DFT results

compound & system & theory & remark & ΔE$_{ads}$ (negative means binding) [eV] \\
\hline
NF$_{3}$ on clean Pt(111) & coverage 0.94 per nm², intact & vdW-DF2 & the same calculation in r2SCAN+rVV10 missed its lab check; at best metastable, as a reacted form is lower in r2SCAN+rVV10 & -0.18 \\